Computed values

| Compound | Case | Functional | Result |
|---|---|---|---|
| [ScCl2(OH)(H2O)3](aq) | distorted octahedral coordination, spin singlet | B3LYP-D4/C-PCM with no outer waters | O-H bond distance (most positive H) 0.971 Å; E_ZPE 227.2 kJ mol⁻¹; CN_Sc 6 |
| aqueous [SrBr(H2O)6]⁺ | pentagonal bipyramidal, singlet | B3LYP-D4/C-PCM with no outer waters | O-H bond distance (most positive H) 0.970 Å; E_ZPE 366.8 kJ mol⁻¹; CN_Sr 7 |
| [Cd(C3H3O4)(H2O)5]⁺(aq) | octahedral, singlet, ligand bound by 1 carboxyl O, protonated at carboxyl O; ligand, in any protonation state: malonate | B3LYP-D4/C-PCM with no outer waters | O-H bond distance (most positive H) 0.972 Å; E_ZPE 487.5 kJ mol⁻¹; CN_Cd 6 |
| [Zr(C4H5NO4)(OH)2(H2O)2](aq) | pentagonal bipyramidal, singlet, ligand bound by 1 amine N and 2 carboxyl O; ligand, in any protonation state: iminodiacetate | B3LYP-D4/C-PCM with no outer waters | O-H bond distance (most positive H) 0.971 Å; E_ZPE 457.3 kJ mol⁻¹; CN_Zr 7 |
| [WO(C2H3O2)(OH)2(H2O)2](aq) | distorted octahedral, doublet, ligand bound by 1 carboxyl O; ligand, in any protonation state: acetate | B3LYP-D4/C-PCM with no outer waters | O-H bond distance (most positive H) 0.972 Å; E_ZPE 342.2 kJ mol⁻¹; CN_W 6 |
| [Zn(C6H12NO4)(H2O)2]⁺(aq) | distorted octahedral, singlet, ligand bound by 2 alcohol OH, 1 amine N and 1 carboxyl O, protonated at coordinated alcohol O ×2; ligand, in any protonation state: bicinate | B3LYP-D4/C-PCM with no outer waters | O-H bond distance (most positive H) 0.971 Å; E_ZPE 636.1 kJ mol⁻¹; CN_Zn 6 |
| VO(NH2OH)(H2O)4²⁺ (aq) | distorted octahedral, doublet, ligand bound by 1 O on N, protonated at amine N; ligand, in any protonation state: hydroxylamine | B3LYP-D4/C-PCM with no outer waters | O-H bond distance (most positive H) 0.973 Å; E_ZPE 387.8 kJ mol⁻¹; CN_V 6 |
| aqueous [Ta(C2H4O2)(OH)4]⁻ | distorted octahedral, singlet, ligand bound by 2 alcohol O; ligand, in any protonation state: ethylene glycol | B3LYP-D4/C-PCM with no outer waters | O-H bond distance (most positive H) 0.968 Å; E_ZPE 299.9 kJ mol⁻¹; CN_Ta 6 |
| monoanion [TiCl4(H2O)2]⁻ in water solution | geometry: octahedral, multiplicity: 2 | B3LYP-D4/C-PCM with no outer waters | O-H bond distance (most positive H) 0.972 Å; E_ZPE 139.8 kJ mol⁻¹; CN_Ti 6 |
| aqueous [Hf(C3H4O3)(OH)4]²⁻ | distorted octahedral, singlet, ligand bound by 1 alcohol O and 1 carboxyl O; ligand, in any protonation state: L-lactate | B3LYP-D4/C-PCM with no outer waters | O-H bond distance (most positive H) 0.967 Å; E_ZPE 313.2 kJ mol⁻¹; CN_Hf 6 |